DFT results

formula & case & method & R(Mg-O), central atom-ligand [Å] & R(Mg-C), central atom-ligand [Å] & intrinsic atomic orbital partial charge on the central magnesium [e] & Bader charge of the central Mg atom [e] \\
\hline
gaseous Mg(acac)2(C2H4) & acac: acetylacetonato & PBE0-D3(BJ) & 1.950 & 3.422 & 1.66 & 1.77 \\